Simulation summary

[r2SCAN+rVV10] ClIZn (P3_1): frequency of the lowest Γ-point optical mode = 29 1/cm, highest optical phonon frequency for q → 0 including the nonanalytic term = 305 1/cm, average polar-mode frequency ⟨ω⟩ = 95 1/cm